Calculations on the reaction Ru(cyclo[CCHCHCHCHCH])* → Ru* + cyclo[CCHCHCHCHCH]* on Ru(0001) with rev-vdW-DF2 (remark: this method puts whole depositions too far uphill) yield a reaction energy (each species adsorbed separately) of 0.09 eV.